Simulation summary

Formula & Symmetry & Method & Result \\
\hline
Co2PdNi & I-4m2, tetragonal & PBEsol & lowest Γ-point phonon frequency excluding acoustic modes (imaginary reported as negative) 157.3 cm⁻¹ \\
Pd2Al & Pnma, orthorhombic & r2SCAN+rVV10 & ΔEf -0.83 eV/atom \\